Calculated properties

monoclinic HfO2 (space group P21/c), C on O's site next to N on O's site, charge +2, spin 1/2, on the O site with 3 Hf at a mean 2.08 Å and the O site with 3 Hf at a mean 2.08 Å, about C1 symmetry, nucleus: Hf with 5 O at 2.05 to 2.15 Å, 1 N at 2.25 Å and 1 C at 2.27 Å, 2.27 Å from the atom with the most spin by HSE06 hybrid DFT => atomic spin population (Voronoi partitioning) 0.145 electrons, atomic p spin population ρ$_{p}$ (PAW sphere) 0.008 electrons, integrated d spin density inside the atomic PAW sphere 0.121 electrons
Cu$_{2}$O(100) slab with 5.6 bridge-bonded OH per nm² (native Cu oxide model), reaction C5H7O2* + H2O → Hacac + OH* at a full inhibitor layer of acetylacetone (enol) (bound by Hacac + OH* → C5H7O2* + H2O; 2.8 per nm²), 1.43 nm² supercell, gas pressure 10 Pa by transition-state theory on optB88-vdW//r2SCAN+rVV10 (remark: r2SCAN+rVV10 missed its lab check on layers' densities and losses) => E$_{a}$,des of the gaseous product at 250 °C (Arrhenius) 0.75 eV, log10 of the first-order rate constant for desorption of the gaseous product in s⁻¹ at 250 °C 10.0
elemental ruthenium (space group #194), randomly located carbon interstitial defects (C_i), 6.2 defects per 100 lattice sites by DFT (PBEsol) => Fermi-level DOS per atom 0.77 states/(eV atom)
β-trisilicon tetranitride, yttrium at the silicon position, spin-polarized, total moment 1 μB at charge state -2 and 0 μB at charge state -3, not the lowest-energy structure but a metastable one at charge state -2 by HSE06 hybrid DFT (remark: one charge is never the lowest (negative U); such energies were too low in their lab check) => vertical electron photoionization energy of the defect in charge state -3 2.72 eV, vertical luminescence energy for valence-band hole capture, initial defect charge -3 3.04 eV
first transition state in the aqueous cleavage of the B-O bond of B(OH)2-OSi(OH)3 (a cluster model of borosilicate glass) by HF with H3O⁺, 3 further explicit waters, etchant at 1 mol/L, its parts already together, associative path; at this point: B-F forms and H transfer by B3LYP-D4/C-PCM => internuclear distance of the scissile B–O bond to the leaving group 1.394 Å, imaginary-mode frequency ν$_{i}$ (magnitude) 375 cm^-1, bond-forming B–F distance 1.945 Å, ∠(incoming group···central atom–leaving group) 98 °
an isolated pair of neutral I and Re atoms, lowest electronic state found, positive if the Re end is positive by scalar-relativistic r2SCAN => μ(R = 0.4 Å) 1.34 D, μ(R = 0.45 Å) 2.20 D, μ(R = 0.5 Å) 3.77 D, μ(R = 0.6 Å) -0.92 D, μ(R = 0.7 Å) -5.05 D, μ(R = 0.8 Å) -4.65 D
reaction Si(SiH$_{3}$)$_{2}$(OH)-SiH$_{3}$ + HF$_{2}$⁻ (Si-Si cleavage, aqueous, Si cluster model), 1 further explicit water, etchant at 1 mol/L, associative path by ωB97M-V/C-PCM//B3LYP-D4 (remark: this method missed its lab check; rough, as its top isn't a saddle; with so few waters the separated reactants lie too high, so the etchant seems too reactive) => Gibbs free energy of activation ΔG‡ at 25 °C for the greatest climb from the reactants or any previously reached minimum 69.4 kJ mol⁻¹, common logarithm of the transition-state theory (TST) rate per bond per second in 1 molar etchant at 25 °C 0.6
Hf (space group P63/mmc), La on Hf's site at the I2 stacking fault on (0001) by PBEsol on r2SCAN geometries (remark: not checked against measurements) => ΔE$_{seg}$ (site adjacent to the fault plane, nearest position, negative = segregation favored) -0.349 eV
the reaction Al(CH3CH(CH2)CH3)2Cl* → Al(CH3CH(CH2)CH3)2* + Cl* on Al/Ir-terminated IrAl(110) by rev-vdW-DF2 (remark: this method puts whole depositions too far uphill; an adsorbate has partly split) => Δ$_{r}$E for separately adsorbed species 0.10 eV
a Si dangling bond (backed by three O) near the interface of SiO2 on Si(001) (model 3), 3.6 Å into the amorphous SiO2 from interface 2, total charge 0, reaction: Si• + H2O → Si-OH + H by r2SCAN + transition-state theory with a kT/h prefactor (remark: one path at one site in one model; the released atom ends up bonded, not free; not checked against measurements) => log10 of the forward rate constant (s⁻¹) from the ZPE-corrected barrier at 125 °C 3.5, log10 of the forward rate constant (s⁻¹) from the ZPE-corrected barrier at 400 °C 7.6
TiBr$_{4}$* -> TiBr$_{3}$* + Br* on γ-TiAl(110) with Al termination by RPBE//rev-vdW-DF2 (remark: this method puts whole depositions too far uphill; may include the slab's own magnetism) => Δ$_{r}$E for separately adsorbed species 0.10 eV
Ruddlesden-Popper Sr4Ti3O10, (001) film at -1% biaxial strain, space group Cmce, the ideal Ruddlesden-Popper cell's axes a ≤ b by PBEsol on r2SCAN+rVV10 geometries (remark: this method missed its lab check) => a-axis high-frequency permittivity ε$_{∞}$ 5.78, ε$_{∞}$ (E ∥ b) 5.78, high-frequency relative permittivity parallel to the c axis 5.48
amorphous In-Ga-Zn oxide (In:Ga:Zn = 2:1:2), Ga atom (bonded to 4 O; 3.10 Å from the defect) at interstitial H (charge -1; as a hydroxyl; nearest metals Zn at 2.5 Å, In at 2.6 Å, Ga at 2.6 Å, Zn at 2.6 Å and Zn at 2.7 Å) by r2SCAN meta-GGA (remark: not checked against measurements; a learned potential made the glass; it may ionize in a larger cell; metals trap two of the electrons, and in HSE06 such forms are almost never as stable as charge +1; without the cell's charged background, about 0.2 eV higher per unit of positive charge; with the core hole its sign may differ) => initial-state Ga 1s core-level binding energy shift relative to the Ga average in the defect-free film 0.00 eV, Ga 1s binding energy shift in the initial-state approximation, relative to the same atom without the defect 0.02 eV
Zr-alloyed BaTiO$_{3}$ perovskite with 4 Zr on the Ti sublattice per 8 formula units, one quasi-random cell, stress-free, space group Cc by r2SCAN+rVV10 (remark: not checked against measurements) => ECN of Ti 4.9, maximum titanium offset with respect to its site in the ideal structure 0.18 Å, average length of the bonds to zirconium 2.086 Å, min. Zr bond length 2.041 Å, ECN of Zr 5.9, maximum zirconium offset with respect to its site in the ideal structure 0.05 Å
wurtzite GaN alloyed with Sc at 41.7% of the cation sites, (0001) film, 0% biaxial strain, Ga$_{28}$Sc$_{20}$N$_{48}$ SQS cell, homogeneous polarization switching via the h-BN-like structure by r2SCAN+rVV10 => switched charge density along c divided by two (P$_{s}$) 111.4 μC/cm², mean anion displacement relative to the cations 1.141 Å, mean effective charge of an anion over its switching displacement -3.04 e
diamond cubic elemental silicon (space group #227), cobalt substitutional, net charge -2, spin state S = 3/2, defect symmetry ~Td by HSE06 hybrid DFT (remark: sensitive to the k-mesh) => sum of Co atomic spin populations 2.34 electrons, sum of Si atomic spin populations 0.66 electrons
α-cristobalite SiO$_{2}$ cut along the (101) plane and hydroxylated to 4.9 Q³ Si–OH groups per nm², etch step (*O)3SiF + PF5(g) → (*O)2SiF2 + *OPF4 (PF5 breaking the Si-O back bond), cell area 1.63 nm² by HSE06-D3(BJ)//r2SCAN+rVV10 (remark: not checked against measurements) => E$_{ads}$ = E(surface + reactant) − E(surface) − E(reactant) -0.28 eV, reaction energy ΔE$_{r}$ (product relative to isolated reactants) 0.57 eV, net energy change from non-interacting reactants to product at the preferred site among those tested 0.52 eV
(10-14) surface of CoCl$_{2}$, top Co atom (originally bonded to 5 Cl) carrying 1 PEt3, 1.49 nm² supercell by r2SCAN+rVV10 (remark: another spin state is close in energy) => atomic charge of Co from Bader analysis 1.12 e, net Bader charge of all ligands 0.24 e, outward displacement Δz of the cobalt atom 0.35 Å, smallest bond length linking the cobalt atom to the surface 2.41 Å, no. of Co-surface bonds left 5
Al,Ta:HfO$_{2}$, orthorhombic Pbcn, 3.12% Al + 3.12% Ta on cation sites, 0 GPa, Hf$_{30}$AlTaO$_{64}$ quasirandom supercell, single configuration by r2SCAN meta-GGA (remark: not checked against measurements) => min(a$_{pc}$, b$_{pc}$, c$_{pc}$) 4.885 Å, second-longest pseudocubic lattice parameter 5.200 Å, longest pseudocubic lattice constant 5.721 Å
Si vacancy near the interface of SiO2 on 4H-SiC(11-20), at a depth of 2.2 Å in the 4H-SiC from interface 2, site bound to 4 C by HSE06 hybrid DFT (remark: one site in one model; the defect moves or rebonds away from this site) => total spin magnetisation in charge state 0 0.00 μB, shortest C-C distance across the vacancy in charge state 0 1.60 Å
solid B3N3H6 (SMILES B1NBNBN1), crystallizing as discrete molecules in P43212, with Z = 4 for the primitive cell by rev-vdW-DF2 => average B–N bond length 1.433 Å, shortest nonbonded B...B distance between molecules 3.45 Å, minimum intermolecular B–H distance 2.87 Å, minimum intermolecular N–H distance 2.70 Å
CH4 adsorbed on fluorinated rutile SnO2(110), with 4.7 terminal F and 4.7 bridging F per nm², coverage 0.78 per nm², intact by RPBE-D3//r2SCAN+rVV10 (remark: not checked against measurements; depends on the slab's thickness) => E$_{slab}$+ads − E$_{slab}$ − E$_{ads}$,free -0.14 eV
polar orthorhombic (Pca21) Hf0.5Zr0.5O2 with Ga on 6.25% of the cation sites and compensating vacancies on 1.56% of the O sites, (111) film at -1% biaxial strain, one quasi-random Hf15Zr15Ga2O63 cell by r2SCAN+rVV10 => volume per cation site 32.99 Å³, avg. polar displacement of anions vs. ideal fluorite lattice sites 0.245 Å, average in-plane stress (positive = tensile, negative = compressive) -3.7 GPa
substitutional Sc impurity at a lattice site 2.1 Å beneath the (110) surface of Mo by r2SCAN+rVV10 on rescaled rev-vdW-DF2 geometries (remark: the same calculation in rev-vdW-DF2 missed its lab check on pure metals) => Sc_Mo defect formation energy with chemical potentials from solid Sc and solid Mo -0.02 eV, segregation energy relative to the equivalent site 4.4 Å below the surface (negative if this site is favored) 0.11 eV